Calculated properties

We ran GGA-PBEsol on Hf substituting for Ca in CaRuZn (C2/m) (1 in 12) and found that its substitution energy is -0.11 eV.
We ran HSE06 hybrid DFT on hafnium at the zirconium position in ZrTaV2Ge2 (P4mm) (1/4 substitution) and found that its substitution energy is 0.18 eV.
We ran rev-vdW-DF2 on As substituting for S (site 4 of 4) in W2SnS4Se2 (P1) (1 in 16) (remark: doubtful: it includes the strain energy of another functional's geometry) and found that its substitution energy is 1.45 eV.
We ran HSE06 hybrid DFT on manganese at the cobalt position in CoNi2Cu2 (P-3m1) (1/7 substitution) (remark: doubtful: the cells may be in different spin or electronic states, so their differences needn't come from the stated change) and found that its substitution energy is -2.98 eV.
We ran r2SCAN meta-GGA on Zr substituting for Hf (site 2 of 2) in SrHf3As4 (P63/mmc) (1 in 18) and found that its substitution energy is -0.34 eV.
We ran r2SCAN meta-GGA on hafnium at the molybdenum position (8-fold site) in V4Mo3Co (P4/mmm) (1/12 substitution) (remark: doubtful: it includes the strain energy of another functional's geometry) and found that its substitution energy is 0.84 eV.
When nickel at the iridium position (site 3 of 3) in Ca2Ir5B4 (Fmmm) (1/15 substitution) is calculated with TM (remark: doubtful: it includes the strain energy of another functional's geometry), the substitution energy is 0.59 eV.
When yttrium at the strontium position (15-fold site) in Sr3Cu4Al2 (C2/m) (1/9 substitution) is calculated with r2SCAN+SOC (remark: doubtful: it includes the strain energy of another functional's geometry), the substitution energy is -0.38 eV.